Calculations on the gas-phase ion-pair formation e⁻ + BMe(OEt) → BMe⁺ + OEt⁻ + e⁻ with B2GP-PLYP-D3(BJ)//ωB97X-D3(BJ) (remark: not checked against measurements) yield a minimum energy thermochemically required for the reaction at 0 K of 11.76 eV.
With B2GP-PLYP-D3(BJ)//ωB97X-D3(BJ), we obtain for the EI fragmentation Mo(CO)4(PF3) + e⁻ → [PF3]⁺ + Mo(CO)4 + 2e⁻ (gas phase) (remark: not checked against measurements) a minimum energy thermochemically required for the reaction at 0 K of 12.90 eV.
With ωB97M-V//ωB97X-D3(BJ), we obtain for the gas-phase ion-pair formation e⁻ + Zr(NH2)3(NMe2) → Zr(NH2)3⁺ + NMe2⁻ + e⁻ (remark: not checked against measurements) a minimum energy thermochemically required for the reaction at 0 K of 8.98 eV.
With B2GP-PLYP-D3(BJ)//ωB97X-D3(BJ), we obtain for the gas-phase dissociative ionization e⁻ + Ir(O2CH)2 → Ir(O2CH) + O2CH⁺ (rearranged) + 2 e⁻ (remark: not checked against measurements; a ground state's spin is unsure) a minimum energy thermochemically required for the reaction at 0 K of 12.55 eV.
With r2SCAN-D4//ωB97X-D3(BJ), we obtain for the gas-phase dissociative ionization e⁻ + AlH2Me → AlHMe⁺ + H + 2 e⁻ (remark: not checked against measurements) a minimum energy thermochemically required for the reaction at 0 K of 10.17 eV.
With ωB97M-V//ωB97X-D3(BJ), we obtain for the gas-phase dissociative ionization e⁻ + TaCl5(NMe3) → TaCl4(NMe3)⁺ + Cl + 2 e⁻ (remark: not checked against measurements) a minimum energy thermochemically required for the reaction at 0 K of 10.05 eV.
Calculations on electron-impact ion-pair formation from gas-phase CF2BrCF2Br giving CF2BrCF2⁺ and Br⁻ (parent molecule: 1,2-dibromotetrafluoroethane) with ωB97M-V//ωB97X-D3(BJ) (remark: not checked against measurements) yield a minimum energy thermochemically required for the reaction at 0 K of 8.29 eV.
With B2GP-PLYP-D3(BJ)//ωB97X-D3(BJ), we obtain for dissociative electron ionisation of an isolated ZrF3(NH2) molecule giving neutral ZrF2(NH2), F⁺ and 2 outgoing electrons (remark: not checked against measurements) a minimum energy thermochemically required for the reaction at 0 K of 24.03 eV.
Calculations on the gas-phase dissociative ionization e⁻ + ZrHF → ZrH + F⁺ + 2 e⁻ with CCSD(T)//ωB97X-D3(BJ) (remark: not checked against measurements; a ground state's spin is unsure) yield a minimum energy thermochemically required for the reaction at 0 K of 24.20 eV.
Calculations on electron-impact ion-pair formation from gas-phase LuCl2 giving LuCl⁺ and Cl⁻ with B2GP-PLYP-D3(BJ)//ωB97X-D3(BJ) (remark: not checked against measurements) yield a minimum energy thermochemically required for the reaction at 0 K of 7.89 eV.
With r2SCAN-D4//ωB97X-D3(BJ), we obtain for the gas-phase dissociative electron attachment e⁻ + InMe2(OAc) → InMe2 + OAc⁻ (remark: not checked against measurements) a minimum energy thermochemically required for the reaction at 0 K of 1.36 eV.
With B2GP-PLYP-D3(BJ)//ωB97X-D3(BJ), we obtain for the electron-attachment-induced cleavage of vapor-phase GaH(NH2)2 into neutral Ga(NH2)2 and the atomic hydrogen anion (remark: not checked against measurements) a minimum energy thermochemically required for the reaction at 0 K of 2.98 eV.
With CCSD(T)//ωB97X-D3(BJ), we obtain for the gas-phase dissociative ionization e⁻ + Si2HCl5 → SiCl3 + SiHCl2⁺ + 2 e⁻ (parent molecule: pentachlorodisilane) (remark: not checked against measurements) a minimum energy thermochemically required for the reaction at 0 K of 11.10 eV.
Calculations on the gas-phase ion-pair formation e⁻ + InMe3(PMe3) → InMe2(PMe3)⁺ + CH3⁻ + e⁻ with B2GP-PLYP-D3(BJ)//ωB97X-D3(BJ) (remark: not checked against measurements) yield a minimum energy thermochemically required for the reaction at 0 K of 7.52 eV.
Calculations on the gas-phase dissociative ionization e⁻ + NbF2Cl3 → NbFCl3 + F⁺ + 2 e⁻ with ωB97M-V//ωB97X-D3(BJ) (remark: not checked against measurements) yield a minimum energy thermochemically required for the reaction at 0 K of 22.08 eV.
With CCSD(T)//ωB97X-D3(BJ), we obtain for electron-impact ion-pair formation from gas-phase CHF2Cl giving CHF2⁺ and Cl⁻ (remark: not checked against measurements) a minimum energy thermochemically required for the reaction at 0 K of 8.79 eV.
With PBE0-D3(BJ)//ωB97X-D3(BJ), we obtain for the gas-phase ion-pair formation e⁻ + TiCl(NMe2) → TiCl⁺ + NMe2⁻ + e⁻ (remark: not checked against measurements) a minimum energy thermochemically required for the reaction at 0 K of 10.13 eV.
With PBE0-D3(BJ)//ωB97X-D3(BJ), we obtain for the gas-phase dissociative electron attachment e⁻ + MoCpMe2 → MoCpMe + CH3⁻ (remark: not checked against measurements; a ground state's spin is unsure) a minimum energy thermochemically required for the reaction at 0 K of 2.40 eV.
Calculations on the gas-phase dissociative electron attachment e⁻ + SnMeI → SnMe + I⁻ with r2SCAN-D4//ωB97X-D3(BJ) (remark: not checked against measurements) yield a minimum energy thermochemically required for the reaction at 0 K of -0.17 eV.
Calculations on the EI fragmentation SnCl(OH)3 + e⁻ → [OH]⁺ + SnCl(OH)2 + 2e⁻ (gas phase) with B2GP-PLYP-D3(BJ)//ωB97X-D3(BJ) (remark: not checked against measurements) yield a minimum energy thermochemically required for the reaction at 0 K of 16.59 eV.
Calculations on the gas-phase ion-pair formation e⁻ + tBu-dad → (CH3)3CNCHCHN⁻ + tBu⁺ + e⁻ (parent molecule: 1,4-di-tert-butyl-1,4-diazabutadiene) with PBE0-D3(BJ)//ωB97X-D3(BJ) (remark: not checked against measurements) yield a minimum energy thermochemically required for the reaction at 0 K of 8.86 eV.
Calculations on electron-impact ion-pair formation from gas-phase NFBr2 giving NFBr⁺ and Br⁻ with ωB97M-V//ωB97X-D3(BJ) (remark: not checked against measurements) yield a minimum energy thermochemically required for the reaction at 0 K of 8.22 eV.
Calculations on the process e⁻ + Al(OH) → Al⁻ + OH (DEA, gas phase) with r2SCAN-D4//ωB97X-D3(BJ) (remark: not checked against measurements) yield a minimum energy thermochemically required for the reaction at 0 K of 4.87 eV.
Calculations on dissociative electron ionisation of an isolated HfBr4 molecule into HfBr3⁺, atomic bromine and 2 outgoing electrons with B2GP-PLYP-D3(BJ)//ωB97X-D3(BJ) (remark: not checked against measurements) yield a minimum energy thermochemically required for the reaction at 0 K of 12.13 eV.